DFT results

With HSE06 on r2SCAN geometries, we obtain for the F-43m CdTe host with copper incorporated at 6.25% of the cadmium lattice positions (9.0×10²⁰ cm⁻³) (periodic array of neutral dopants, at the undoped r2SCAN+rVV10 lattice, no spin-orbit coupling) (remark: not checked against measurements) a number of free holes per dopant of 1 and a computed band gap of the undoped host of 1.545 eV.
With r2SCAN, we obtain for a Ga atom (bonded to 4 O; 2.34 Å from the defect) at an O vacancy (charge +2; the missing O was bonded to 3 Ga; nearest metals Ga at 2.0 Å, Ga at 2.2 Å, Ga at 2.3 Å, Ga at 3.2 Å and In at 3.5 Å) in amorphous oxide of In and Ga in the atomic ratio 1:1 (remark: not checked against measurements; a learned potential made the glass; without the cell's charged background, about 0.2 eV higher per unit of positive charge; with the core hole its sign may differ) an initial-state Ga 1s binding-energy shift (relative to its element's mean in the defect-free film) of 0.32 eV and an initial-state Ga 1s binding-energy shift (relative to the same atom without the defect) of 0.25 eV.